Simulation summary

HSE06+D3 run on CB4Cl6O (space group R3m, No. 160) finished: calculated electronic band gap = 5.41 eV
HSE06+D3(BJ) run on V2MoWS8 (space group Pmm2, No. 25) finished: calculated electronic band gap = 0.00 eV